Calculated properties

* scheelite-type ReAgO₄, element: O: r²SCAN, with a core hole mean EB(O 1s) with the core hole included 529.17 eV, maximum O 1s BE difference between sites 0.00 eV
* KReO₆C (space group I4̄, tetragonal), element: O: r²SCAN, with a core hole mean EB(O 1s) with the core hole included 529.88 eV, maximum O 1s BE difference between sites 3.67 eV